r2SCAN+rVV10 predicts that a (10-11)-oriented surface of strontium hexaaluminate (SrAl12O19) (remark: may be polar) has a surface energy of 2.57 J/m2.
DFT-r2SCAN gives a Cu8Al(110) slab (space group I4/mmm, #139) a surface energy of 1.75 J/m2.
DFT-r2SCAN gives a LiInGe2Se6(20-1) slab (space group Cc, #9) a surface energy of 0.25 J/m2.
DFT-r2SCAN predicts that the (111) surface of Hf6In2N (space group Fm-3m) has a surface energy of 1.63 J/m2.
r2SCAN+U+rVV10 predicts that a kagome-staircase nickel orthovanadate(111) slab has a surface energy of 1.38 J/m2.
DFT-r2SCAN predicts that a Ti4CO(101) slab (space group I-4m2, #119) has a surface energy of 2.25 J/m2.
DFT-r2SCAN predicts that a Lu6WO12(0001) slab (space group R-3, #148) has a surface energy of 0.94 J/m2.
DFT-r2SCAN predicts that a Ca5Ag3(102) slab (space group I4/mcm, #140) has a surface energy of 0.60 J/m2.
r2SCAN+D4 gives a (011)-oriented surface of germanium telluride (GeTe) (space group Pnma, #62) a surface energy of 0.30 J/m2.
r2SCAN+rVV10 predicts that an ordered InSb0.25P0.75(010) slab (space group Amm2, #38) has a surface energy of 0.69 J/m2.
DFT-r2SCAN gives a Mg2HgSe3(13-3) slab (space group Cc, #9) a surface energy of 0.42 J/m2.
DFT-r2SCAN gives a ThMo2Si2C(100) slab (space group P4/mmm, #123) a surface energy of 2.07 J/m2.
r2SCAN+rVV10 predicts that a BiSb3Se6(100) slab (space group P21/m, #11) has a surface energy of 0.22 J/m2.
DFT-r2SCAN gives the (112) surface of TiMo7 (space group P4/mmm) a surface energy of 2.97 J/m2.
DFT-r2SCAN predicts that a B2 MnNi(210) slab (space group Pm-3m, #221) has a surface energy of 2.21 J/m2.
DFT-r2SCAN predicts that the (10-10) surface of Fe2Zn (space group P-3m1) has a surface energy of 2.09 J/m2.
DFT-r2SCAN gives the (321) surface of ZrPd8In7 (space group Pm-3m) a surface energy of 1.10 J/m2.
DFT-r2SCAN gives the (10-11) surface of Ti3ON (space group R3c) a surface energy of 2.23 J/m2.
r2SCAN+rVV10 predicts that a Na13Cd2(-111) slab (space group P-1, #2) has a surface energy of 0.31 J/m2.
DFT-r2SCAN predicts that a Ge2SiS6(112) slab (space group Ibam, #72) (remark: perhaps lowered by a distortion) has a surface energy of 0.39 J/m2.
DFT-r2SCAN gives a Fe4CoSiB2(211) slab (space group I4/mcm, #140) a surface energy of 2.35 J/m2.
r2SCAN+rVV10 predicts that a (20-23)-oriented surface of zinc sulfide (ZnS) (space group P6222, #180) (remark: perhaps lowered by a distortion) has a surface energy of 0.65 J/m2.
r2SCAN+rVV10 gives the (0001) surface of SnSiO3 (space group R-3) a surface energy of 0.14 J/m2.
r2SCAN+rVV10 gives the (10-10) surface of MoSn2 (space group P6222) a surface energy of 1.45 J/m2.
DFT-r2SCAN predicts that a beta-mercuric chromate(111) slab (nonmagnetic calculation) has a surface energy of 0.34 J/m2.
DFT-r2SCAN predicts that a (20-21)-oriented surface of molybdenum mononitride (MoN) (space group P63/mmc, #194) has a surface energy of 2.20 J/m2.
r2SCAN+rVV10 predicts that the (10-1) surface of YSb3Te6 (space group P21/m) has a surface energy of 0.24 J/m2.
DFT-r2SCAN predicts that an ordered Cd0.75Zn0.25O(230) slab (space group Pmn21, #31) has a surface energy of 0.98 J/m2.
DFT-r2SCAN gives a VZn(101) slab (space group P4/mmm, #123) a surface energy of 2.05 J/m2.
r2SCAN+rVV10 gives the (001) surface of ScIn3S6 (space group I41/amd) a surface energy of 0.34 J/m2.
DFT-r2SCAN predicts that a Zr3SiC(130) slab (space group Cmcm, #63) has a surface energy of 1.81 J/m2.
r2SCAN+rVV10 predicts that a thiospinel CuIr2S4(311) slab (space group Fd-3m, #227) has a surface energy of 1.24 J/m2.